DFT results

At the HSE06-D3(BJ)//r²SCAN+rVV10 level, tricarbonyl(trimethylenemethane)ruthenium adsorbed on a full inhibitor layer of 2,2,6,6-tetramethyl-3,5-heptanedione (enol) (bound by Hthd + OH* → C11H19O2* + H2O; 1.4 per nm²), less one molecule per cell, on a-SiO<sub>2</sub> (4.1 OH/nm²) (1.45 nm² cell) (remark: not checked against measurements; one patch of a glass that a learned potential made; the slab has a lower form) shows a molecular adsorption energy, E(surface + molecule) − E(surface) − E(molecule) of -0.84 eV.

According to optB88-vdW//r²SCAN+rVV10, trimethylaluminium adsorbed on bare TiN(100) (1.16 nm² cell) (remark: not checked against measurements) has a molecular adsorption energy, E(surface + molecule) − E(surface) − E(molecule) of -1.90 eV.

According to rev-vdW-DF2//r²SCAN+rVV10, (cyclopentadienyl)tris(dimethylamido)hafnium adsorbed on a full inhibitor layer of butanal (bound by butanal → C4H7O* + ½ H2; 3.8 per nm²), less one molecule per cell, on clean Ru(0001) surface (1.57 nm² cell) (remark: not checked against measurements; the inhibitors move aside, over an unknown barrier) has a molecular adsorption energy, E(surface + molecule) − E(surface) − E(molecule) of -0.74 eV.

According to r²SCAN+rVV10, bis(tert-butylimido)bis(dimethylamido)molybdenum adsorbed on a full inhibitor layer of trimethoxy(propyl)silane (bound by Si(nPr)(OMe)3 → SiC5H13O2* + CH2O* + ½ H2; 2.0 per nm²) on clean W(110) surface (1.48 nm² cell) (remark: not checked against measurements) has a molecular adsorption energy, E(surface + molecule) − E(surface) − E(molecule) of -0.90 eV.

At the rev-vdW-DF2//r²SCAN+rVV10 level, methoxo(methyl)bis(methylcyclopentadienyl)hafnium adsorbed on a full inhibitor layer of 3-hexyne (bound by hexyne → C6H9* + ½ H2; 2.7 per nm²) on clean Cu(111) surface (1.48 nm² cell) (remark: not checked against measurements) shows a molecular adsorption energy, E(surface + molecule) − E(surface) − E(molecule) of -0.62 eV.

At the rev-vdW-DF2//r²SCAN+rVV10 level, Mo(CO)6 adsorbed on a full inhibitor layer of butylphosphonic acid (bound by BuPO3H2 → PC4H10O3* + ½ H2; 5.9 per nm²), less one molecule per cell, on bare Mo(110) (1.54 nm² cell) (remark: not checked against measurements; the reference layer relaxed to a lower form) shows a molecular adsorption energy, E(surface + molecule) − E(surface) − E(molecule) of -0.35 eV.

According to optB88-vdW//r²SCAN+rVV10, MoO2Cl2 adsorbed on a full inhibitor layer of dichlorodimethylsilane (bound by SiMe2Cl2 + H* → SiC2H6Cl* + HCl; 3.6 per nm²), less one molecule per cell, on amorphous Al2O3 with 7.2 OH per nm² (1.11 nm² cell) (remark: not checked against measurements; one patch of a glass that a learned potential made; the slab has a lower form) has a molecular adsorption energy, E(surface + molecule) − E(surface) − E(molecule) of -0.80 eV.

According to ωB97M-V//r²SCAN+rVV10, phenol adsorbed on amorphous Si3N4 with 4.3 NH2 and 4.3 NH per nm² (1.16 nm² cell) (remark: not checked against measurements; one patch of a glass that a learned potential made; the slab has a lower form) has a molecular adsorption energy, E(surface + molecule) − E(surface) − E(molecule) of -1.09 eV.

At the rev-vdW-DF2//r²SCAN+rVV10 level, MoCl5 adsorbed on a full inhibitor layer of acetylacetone (enol) (bound by Hacac + OH* → C5H7O2* + H2O; 3.0 per nm²) on hydroxylated m-ZrO<sub>2</sub>(-111), bridging OH coverage 4.5 nm⁻² (1.33 nm² cell) (remark: not checked against measurements; includes a rearrangement of the surface; the adsorbed precursor is ionized, so this holds only at about one per cell) shows a molecular adsorption energy, E(surface + molecule) − E(surface) − E(molecule) of -0.51 eV.

According to r²SCAN+rVV10, chlorotrimethylsilane adsorbed on a-HfO<sub>2</sub> (6.7 OH/nm²) (1.19 nm² cell) (remark: not checked against measurements; one patch of a glass that a learned potential made) has a molecular adsorption energy, E(surface + molecule) − E(surface) − E(molecule) of -0.86 eV.

According to rev-vdW-DF2//r²SCAN+rVV10, tricarbonyl(1,3-cyclohexadiene)ruthenium adsorbed on a-TiO<sub>2</sub> (4.1 OH/nm²) (1.46 nm² cell) (remark: not checked against measurements; one patch of a glass that a learned potential made) has a molecular adsorption energy, E(surface + molecule) − E(surface) − E(molecule) of -0.81 eV.